ullmannite-type IrSbS, (001)-oriented surface, t$_{film}$ = 15.1 Å by TASK -> electron affinity 4.10 eV
Hf2Zr5C7 (space group R-3m), neutral Zr vacancy (site 1 of 3), 42-atom cell by hybrid DFT (HSE06) -> DOS within ~0.4 eV of E$_F$ 0.221 states/eV per atom
Cu$_3$AsS$_4$ (space group P-43m), point defect $\mathrm{Si_{S}}$, 1 in every 16 substituted by DFT (PBEsol) (remark: doubtful: the average over energy may be far from the value at the Fermi level itself, and can even change the other way) -> DOS within ~0.4 eV of E$_F$ 0.395 states/eV per atom
FeMn$_2$B$_2$ (space group P4/mbm), (101)-oriented surface, t$_{film}$ = 7.7 Å by DFT (r2SCAN) (remark: doubtful) -> electron work function 4.25 eV
GaNi$_4$La$_2$Si$_3$ (space group P-4m2), neutral point defect $\mathrm{V_{Ni}}$ (site 3 of 3), cell size N$_{atoms}$ = 30 by TM -> DOS within ~0.4 eV of E$_F$ 0.706 states/eV per atom
AuMg$_2$Ba (space group Cmcm), (001)-oriented surface, t$_{film}$ = 8.4 Å by PBEsol+D3 -> DOS within ~0.2 eV of E$_F$ 0.622 states/eV per atom
GaMn$_3$Hf$_3$Sb$_2$ (space group P-62m) by DFT (PBEsol) -> mean atomic volume 18.2 Å³ per atom
ScCr2AlO6 (space group R3), neutral Sc vacancy, 40-atom cell by DFT (PBEsol) -> calculated largest gap near E$_F$ 0.807 eV, calculated HOMO-LUMO gap 0.178 eV